DFT results

[LDA] parallel bilayer of BN midway between Ab Bc and Ab Ca stacking, sites lettered from the bottom, anions in capitals (remark: not checked against measurements): energy relative to Ab Bc stacking = 4.65 meV per unit cell, interlayer spacing between the facing atomic planes = 3.272 Å